crystal & symmetry & functional & result \\
\hline
Ba3Cd2Zn4O9 & Immm & r2SCAN & ΔE_f -1.94 eV atom⁻¹ \\
ReIrCd2B2 & P-3m1 & r2SCAN+rVV10 & ΔE_f -0.20 eV atom⁻¹ \\
L10 TiGa & - & r2SCAN+rVV10 & ΔE_f -0.55 eV atom⁻¹ \\
CsSiHSe(31-1) surface & C2/m, No. 12 & r2SCAN+rVV10 & surface energy γ 0.35 J/m² \\
ThP2 & P4/nmm & r2SCAN+rVV10 & magnetization M 0.00 μ_B/atom \\
ordered FeAs0.5P0.5(011) surface & P21/m, No. 11 & learned potential, on a structure that it relaxed and DFT didn't & MLIP adsorption energy E_ads of C at the MLIP-relaxed geometry 2.83 eV; MLIP adsorption energy E_ads of O at the MLIP-relaxed geometry 0.29 eV; adsorption energy of C relative to that of O from a machine-learned potential (structures relaxed with the same potential) 2.54 eV \\
Si: silicon with 2 B and 1 N added, and 2 Si removed, in charge state −1, structure 0fd431 & - & our DFT code (PBEsol) & total energy change from the initial state 0.03 eV \\
AlGa3P4 (2.5 µm, 8e15 cm⁻³ doping) & - & VASP (mBJ) & breakdown voltage V_B 125 V; electron drift velocity at the onset of breakdown 0.623 10⁷ cm/s \\